[SevenNet-l3i5 (machine-learned potential)] Ta3TeS in Cmcm (remark: doubtful: it includes the strain energy of another functional's geometry): energy of mixing from Ta3Te2 and Ta3S2 in the I4/mmm structure = -14.51 meV/atom